crystal; system; method; remark; Hf 4f core-level shift with respect to the mean binding energy in the a-HfO2 interior [eV]
La2O3 on HfO2 (both amorphous); "Hf atom (bonded to 6 O at 2.02 to 2.35 Å; 5.0 Å into the amorphous HfO2 from the interface) in a stack"; r2SCAN ΔSCF on HSE06 geometries; "atoms' shifts narrowly missed their lab check; one small model of the interface; the frozen core made Hf's shifts 21% too large in test molecules"; -0.28